- F at the Σ5 (210)[001] symmetric tilt grain boundary in fcc Cu, substituting for Cu, 7.0 solute atoms per nm²: r²SCAN (remark: the solute changed the boundary's structure) minimum F-Cu distance 2.11 Å, Q$_{Bader}$ of solute F -0.77 e, extra boundary-normal displacement of the grains compared with the clean boundary (positive = expansion) -0.14 Å